crystal  method  remark  dissociation energy at 0 K [eV]
loss of F⁻ from gaseous BFBr⁻ to give BBr  ωB97M-V//ωB97X-D3(BJ)  not checked against measurements  3.83
the gas-phase dissociation SeMeBr⁻ → SeBr + CH3⁻  ωB97M-V//ωB97X-D3(BJ)  not checked against measurements  4.08